{"compound": "AgBe2InTe4", "space_group": "I-4", "system": "light: sun, lifetime: 1, gap: HSE06, bands: semilocal", "method": "AMSET (on r²SCAN's bands)", "mobility of electrons in the cell [cm²/(V s)]": 229.1, "mobility of holes in the cell [cm²/(V s)]": 97.6}
{"compound": "SnO", "space_group": "Pmn21", "method": "AMSET (on r²SCAN's bands)", "mobility of electrons in the cell [cm²/(V s)]": 126.4, "mobility of holes in the cell [cm²/(V s)]": 29.5}